Crystal	Symmetry	Theory	m_e* [m_0]
tetragonal Rb5KO2Te	P4/mmm	mBEEF	0.46
tetragonal LiInO2	I-42d	SCAN+rVV10	0.33
orthorhombic LaTaN2O	Fmm2	r²SCAN	0.40
rhombohedral Na2TaBiO6	R3	DFT-LDA	0.49